Simulation summary

antipolar orthorhombic Pbca HfO₂ with a tin cation fraction of 12.5%, stress-free, one quasi-random Hf28Sn4O64 cell | LDA (remark: not checked against measurements) | shortest edge of the pseudocubic cell 4.952 Å | middle edge of the pseudocubic cell 5.005 Å | longest edge of the pseudocubic cell 5.175 Å
nonpolar Pbcn phase of HfO₂ with 3.12% cation-site V and 1.56% anion-site N substitution, stress-free, one quasi-random Hf31VO63N cell | r2SCAN (remark: not checked against measurements) | shortest edge of the pseudocubic cell 4.893 Å | middle edge of the pseudocubic cell 5.206 Å | longest edge of the pseudocubic cell 5.736 Å